First-principles data

Formula & Case & Functional & Result \\
\hline
layered hexagonal (held flat) GaN with Li on 8.33% of the cation sites and Nb on 8.33% of the cation sites & stress-free, one quasi-random Ga40Li4Nb4N48 cell & r2SCAN+rVV10 & volume per cation site 22.42 Å^3; axial ratio 1.402 \\
wurtzite-type Al$_{0.67}$Sc$_{0.33}$N with boron substituted on 8.33% of the cation sites & (0001) film biaxially strained by -3%, one Al$_{28}$Sc$_{16}$B$_4$N$_{48}$ SQS, P reversal in 48 f.u., lowest path found, path unconstrained & r2SCAN+rVV10 & saddle-point volume per cation site 22.49 Å^3; saddle-point c/a ratio 1.665; calculated energy gap (at the transition state) 3.1 eV \\
Ba-doped antipolar orthorhombic Pbca HfO$_2$ with 9.38% Ba on the cation sites and 4.69% charge-compensating O vacancies on the O sites & no applied stress, one SQS realization with cell contents Hf$_{29}$Ba$_3$O$_{61}$ & r2SCAN+rVV10 & volume per cation site 34.14 Å^3 \\
Zn-doped wurtzite GaN with 6.25% cation substitution and compensating N vacancies on 2.08% of N sites & stress-free, one Ga$_{45}$Zn$_3$N$_{47}$ SQS, homogeneous ferroelectric reversal along the path through the layered-hexagonal nonpolar reference & r2SCAN+rVV10 & saddle-point volume per cation site 22.28 Å^3; saddle-point c/a ratio 1.404; calculated energy gap (at the transition state) 0.9 eV \\